Calculated properties

## gas-phase oxidative addition of H2O to IrCl3 to form IrH(OH)Cl3
PW6B95-D3(BJ)//ωB97X-D3(BJ) results
remark: the same calculation in ωB97M-V missed its lab check on activation energies; strong spin-orbit coupling is left out
activation enthalpy at 298 K (from separated reactants, triplet path): 57.0 kJ/mol

## the gas-phase ligand exchange TaH2(CH3O)3 + SiH4 → TaH3(CH3O)2 + SiH3OCH3
PBE0-D3(BJ) on a saddle from the learned potential OrbMol-v2 results
remark: not checked against measurements; DFT didn't confirm this saddle
transition-state electronic energy relative to the separated reactants (singlet path): 6.0 kJ/mol

## reaction Sc(MeCp)* → Sc* + (MeCp)* on Sc/Si-terminated ScSi(010) (axes c < a < b)
rev-vdW-DF2 results
remark: this method missed its lab check; the saddle has no imaginary mode on a rigid slab; DFT didn't follow the whole path
activation barrier from the adsorbed reactant: 1.05 eV

## interstitial oxygen near the interface between amorphous HfO2 and the underlying amorphous SiO2, amorphous HfO2 layer, 5.3 Å away from interface 1, bonded to 2 oxygen when the charge is +2 and to 3 hafnium when it is -2, Fermi level at the top of the valence band of amorphous HfO2, with respect to O2 molecules
HISS results
remark: one site in one model; the defect moves or rebonds away from this site; not converged with the cell's size; not checked against measurements
formation energy (charge 0): 1.06 eV

## TaN (tantalum nitride) in P-6m2, vacancy-mediated Zn diffusion, substituting for N, as a complex with a vacant N site
PBEsol on r2SCAN geometries results
remark: not checked against measurements; may not be converged with the cell's size
solute-vacancy binding energy (positive if they attract): 0.81 eV

## Zn2SnO4 in P4122, Pt on Sn's site
HSE06 hybrid DFT results
remark: the carriers may be the host's own; a charge may not be stable
emission width at 300 K (electron capture at charge +1): 0.54 eV

## AbbA CbA structure of the antiparallel (AP) bilayer with MgCl2 above GaS, stacking order: bottom → top, anions: uppercase, in-plane lattices: strained to match
optB86b-vdW results
remark: not checked against measurements
valence band maximum relative to the vacuum above: -6.253 eV
conduction band minimum relative to the vacuum above: -3.794 eV

## AlH3(N(CH3)3)* on Pt(111)
detailed balance with unit sticking on r2SCAN+rVV10//rev-vdW-DF2 results
remark: the same calculation in rev-vdW-DF2 missed its lab check on binding energies
log10 of the desorption rate constant in s⁻¹ (200 °C): 9.0
log10 of the desorption rate constant in s⁻¹ (300 °C): 10.1
log10 of the desorption rate constant in s⁻¹ (400 °C): 10.9

## substitutional Zr on the Mo site in amorphous MoN, unweighted average over sites
RPBE on r2SCAN geometries results
remark: not checked against measurements; a learned potential made the glass; the glass settled further at some sites; sites were chosen for an easy hop of the host's atom
barrier to hop into a neighbouring Mo vacancy: 0.66 eV

## inward diffusion of Cl at the Ti(0001) surface, 1.9 Cl atoms/nm², from its most stable site on the surface to that up to 2.15 Å deep
BEEF-vdW + harmonic transition-state theory on rescaled rev-vdW-DF2 geometries and vibrations results
remark: not checked against measurements; magnetic, but relaxed without spin
log10 of the rate constant in s⁻¹ (200 °C): -24.9
log10 of the rate constant in s⁻¹ (300 °C): -18.5
log10 of the rate constant in s⁻¹ (400 °C): -13.9

## clean Si(111) 2×2, adatom/rest-atom reconstructed, Si atom (in C3H9Si; bonded to 3 C, and to Si of the surface) of reacted SiMe3Cl (split into C3H9Si (on Si) and Cl (on Si)), adsorption density 0.65 nm⁻²
r2SCAN+rVV10 results
remark: the real surface's full reconstruction is left out; other products may be lower
bond length Si-C: 1.87 Å
bond length Si-Si (to the surface): 2.39 Å
height above the adsorbate-free surface's top heavy atom: 1.4 Å

## YSi (yttrium silicide) in Cmcm, Si lattice sites left vacant at random, defect site fraction 6.2/100 overall, 12% on Si sites, spin-polarized with FM initial guess
DFT (PBEsol) results
remark: relaxed without spin
typical distance from Si to the nearest Si: 2.48 Å
typical distance from Si to the nearest Y: 2.91 Å
typical distance from Y to the nearest Y: 3.51 Å

## Si-O bond breaking by H2O in the water-solvated Si(OSiH3)(OH)2-OSiH3 cluster model of SiO2, no further explicit waters, etchant at 1 mol/L, associative path
PBE0-D3(BJ)/SMD//B3LYP-D4 results
remark: this method missed its lab check; the change with temperature is unreliable
log10 of the Eyring rate per bond in s⁻¹ (80 °C, in pure water): -8.8
log10 of the Eyring rate per bond in s⁻¹ (160 °C, in pure water): -5.8

## wurtzite CdSe (P6₃mc) in which In replaces 6.25% of the Cd atoms, a dopant density of 1.1×10²¹ cm⁻³, periodically arranged neutral impurities, cell dimensions from r2SCAN+rVV10 for the undoped crystal, no spin-orbit interaction
LAK on r2SCAN geometries results
remark: not checked against measurements
shift of the valence band edge on doping (aligned at the host's cores): -0.046 eV
spectral weight kept by the valence band edge: 93 %
share of the valence band edge on In: 0.2 %
shift of the conduction band edge on doping (aligned at the host's cores): -0.206 eV
spectral weight kept by the conduction band edge: 91 %
share of the conduction band edge on In: 14 %

## w-AlN, vacancy-vacancy pair (V_Al–V_N), N↑ − N↓ equivalent to 1 μB at q = -1 and 0 μB at q = -2
r2SCAN meta-GGA results
remark: such values missed their lab check
emission width at 0 K (electron capture at charge -1): 0.58 eV

## rutile O2Sn in P42/mnm, C-for-O substitution, q = -1, S = 1/2, no electron-phonon scattering, orientational average
r2SCAN + T-matrix and Boltzmann transport results
remark: this method missed its lab check on dopants that give free carriers; the defect's scattering is probably a little low; leaves out scattering by the defect's spin or reorientation
lattice thermal conductivity at 300 K (1e17 defects/cm³): 47.1 W/(m K)
lattice thermal conductivity at 300 K (1e18 defects/cm³): 47.1 W/(m K)
lattice thermal conductivity at 300 K (1e19 defects/cm³): 46.6 W/(m K)
lattice thermal conductivity at 300 K (1e20 defects/cm³): 42.6 W/(m K)
lattice thermal conductivity at 300 K (1e21 defects/cm³): 27.5 W/(m K)

## OH-bearing amorphous InGaZnO4 in reconstructed form, with OH exchanged for Cl at 3.4 per nm², recoil ejection of Zn from the surface, kick along the outward normal to the Zn atom, which has 3 Zn-O and 1 Zn-Cl bonds to the surface and lies 1.79 Å below the highest atom, 1.16 nm² cell at 0 K, one trajectory after a recoil of 14.59 eV, the departing fragment being the kicked atoms with any ligands that hung on them, less any that have broken away
r2SCAN molecular dynamics results
remark: a learned potential made the glass
greatest force pulling the departing fragment back: 3.57 eV/Å
rise of the departing fragment at the greatest force: 2.96 Å

## sphalerite-type ZnS(110) with a 2:1 mix of molecular and dissociated (SH + H) H2S, totaling one molecule per surface Zn, band of the torsion of SH bonded to Zn (mixed with the torsion of SH2 bonded to Zn; one mode per cell) at the reacting site before the step S-H* + MoO2Cl2 → S-MoO2Cl* + HCl, in-plane cell area of 1.2 nm²
r2SCAN+rVV10 results
remark: not checked against measurements; less sure, as it couples to atoms that were held
infrared intensity (per cell, field normal to the surface): 0.0 km/mol

## rutile O2Ti in P42/mnm, Os-for-Ti substitution, charge -1, spin 1/2, about C2h symmetry, nucleus: Os with 6 O at 2.00 to 2.06 Å, part of the defect and with the most spin
PBEsol on HSE06 geometries results
remark: transition-metal guests' couplings missed their lab check; the orbital term is left out, and may be large; the isotropic part lacks core polarization
axial ¹⁸⁹Os hyperfine coupling b (A∥ = a + 2b): -69.7 MHz

## clean GaAs(110), strained by −3.0% in its plane, neutral Al atom on Ga's site, 1.27 nm² cell
r2SCAN+rVV10 results
remark: this method missed its lab check
segregation energy from the sixth atomic layer to the top atomic layer (negative if favourable): 0.19 eV
segregation energy from the sixth atomic layer to the second atomic layer (negative if favourable): -0.02 eV
segregation energy from the sixth atomic layer to the third atomic layer (negative if favourable): 0.01 eV
segregation energy from the sixth atomic layer to the fourth atomic layer (negative if favourable): 0.00 eV

## β-Si3N4(10-10) with a mixed termination of 4.5 NH2 nm⁻² and 4.5 NH nm⁻², etch step (*N)3SiF + HCl(g) → (*N)2SiClF + *NH (HCl breaking the Si-N back bond), simulation cell of 1.32 nm²
HSE06-D3(BJ)//r2SCAN+rVV10 with a ωB97M-V cluster correction results
remark: r2SCAN+rVV10 missed its lab check on barriers; a higher saddle may lie on the way; a proton is already shared or passed in the adsorbed state
activation barrier (from the adsorbed state): 2.23 eV

## reaction Al(CH3CH(CH2)CH3)(iPr-amd)* → Al(CH3CH(CH2)CH3)* + iPr-amd* on Al-terminated Ni2Al3(10-11), iPr-amd: N,N'-diisopropylacetamidinate
optB88-vdW//rev-vdW-DF2 results
remark: this method puts whole depositions too far uphill
reaction energy (each species adsorbed separately): -0.06 eV

## the reaction Al(CH3)2Cl* → Al(CH3)2* + Cl* on Al/Ru-terminated RuAl(110)
r2SCAN+rVV10//rev-vdW-DF2 results
remark: the same calculation in rev-vdW-DF2 missed its lab check; it probably has a faster way to split; no saddle, as the path falls straight to the products; the slab's lower magnetic state isn't used; the top lies below the separated reactants or products
energy of the proposed path's top above the adsorbed reactant: -0.12 eV
energy of the proposed path's top relative to the gas-phase reactant: -2.36 eV

## pristine (10-10)-oriented slab of wurtzite-phase ZnO, surface Zn atom (bonded to 3 O, and to I of the adsorbate; 0.1 Å below the adsorbate-free surface's top heavy atom; one of 2 alike) beside reacted SiH2I2 (split into H2ISi (on O and Zn) and I (on Zn)), adsorption density 0.75 nm⁻²
r2SCAN ΔSCF on r2SCAN+rVV10 geometries results
remark: its lab check passed, but had no case like this; its calibration, in a metal, may not carry over; other products may be lower
core-level Zn 2p3/2 binding energy (from the vacuum level of the adsorbate-free surface, calibrated to one measured line): 1026.85 eV

## CH3O adsorbed on the Ru(0001) surface with 1.3 preadsorbed Cp ligands per nm², in-plane cell area 1.59 nm²
optB88-vdW//rev-vdW-DF2 results
remark: the same calculation in rev-vdW-DF2 missed its lab check on clean surfaces
formation energy (against CH4(g), H2O(g) and H2(g)): 0.35 eV

## α-quartz SiO2(10-10) with 7.6 vicinal silanols per nm², after replacing 7.6 OH per nm² by F, reaction OH(surface) + HF(g) → F(surface) + H2O(g), surface area of 1.31 nm² per cell
HSE06//r2SCAN+rVV10 results
remark: not checked against measurements
mean reaction energy (from zero up to this coverage): -0.23 eV
mean reaction energy (from 5.4 per nm² up to this coverage): -0.26 eV

## [GeCl2(OH)2]2- in aqueous media, seesaw-shaped, spin multiplicity 1
ωB97M-V/SMD//B3LYP-D4 with no outer waters results
lowest Wiberg bond order from Ge to Cl: 0.34
highest Wiberg bond order from Ge to Cl: 0.35
Wiberg bond order from Ge to hydroxide: 0.68

## antiferrodistortive O3SrTi, Tc-for-Ti substitution, charge state +3
r2SCAN meta-GGA results
Bader charge of O (mean over 6 atoms 1.9 Å from the defect's centre): -1.12 e
Bader charge of Sr (mean over 2 atoms 3.4 Å from the defect's centre): 1.64 e
Bader charge of Sr (mean over 6 atoms 3.5 Å from the defect's centre): 1.64 e
Bader charge of Ti (one atom 4.0 Å from the defect's centre): 2.29 e
Bader charge of O (mean over 2 atoms 4.3 Å from the defect's centre): -1.28 e
Bader charge of Ti (one atom 5.5 Å from the defect's centre): 2.31 e

## P-4m2 phase of InAlP2 with magnesium substituted for 6.25% of its indium atoms (6.8×10²⁰ dopants per cm³), ordered alloy phase, periodic dopants in the neutral charge state, undoped r2SCAN lattice vectors, spin-orbit effects omitted
r2SCAN meta-GGA results
remark: not checked against measurements
number of free holes per dopant: 1

## anatase TiO2 supercell of 16 formula units with 1 Mg and 2 Sb substituting for Ti, relaxed to zero stress, lowest-energy configuration sampled, SG C2, axes as in ideal anatase, a ≤ b
DFT (PBEsol) results
remark: the same calculation in r2SCAN+rVV10 missed its lab check
soft-mode frequency along a: 244 cm-1
soft-mode frequency along b: 244 cm-1
soft-mode frequency along c: 309 cm-1
soft-mode share of the ionic permittivity along a: 0.13
soft-mode share of the ionic permittivity along b: 0.13
soft-mode share of the ionic permittivity along c: 0.31

## interstitial H near the HfO2/GaAs(110) interface, 6.2 Å into the GaAs from interface 2, the lower (110) face of GaAs against HfO2, bonded to 1 As + 1 Ga at charge +1, bonded to 1 Ga at charge -1, Fermi level at the VBM of GaAs, against H2 molecules
HISS results
remark: one site in one model; not checked against measurements
formation energy (charge 0): 2.11 eV
formation energy (charge -1): 2.68 eV

## glassy Nb2O5, reaction Nb-O + NH3 → Nb-NH2 + H-O of one molecule with one Nb-O bond, attack on Nb bonded to 5 O, cleaving one typical 2.01 Å bond to O that links 3 Nb, at 105° and 124° to that bond
PBE0-D3(BJ) on r2SCAN+rVV10 geometries results
remark: the same calculation in r2SCAN+rVV10 missed its lab check on reaction energies; a learned potential made the glass; other bonds change too; the search is unsure in glasses with a metal
reaction energy (from the free gas and the empty glass, negative if favourable): 0.54 eV